At the DFT (r2SCAN) level, rhombohedral Mg2PdCu2 (R-3m) shows a number of electrons in occupied 4d states per Pd atom of 9.7, an occupied Pd 4d band center relative to the Fermi level of -3.40 eV, a number of electrons in occupied 3d states per Cu atom of 9.8 and an occupied Cu 3d band center relative to the Fermi level of -2.87 eV.

At the DFT (r2SCAN) level, tetragonal VCrCo2 (P4/mmm) shows a μ_0M_s of 1.21 T and a spin polarisation at the Fermi level of 72 %.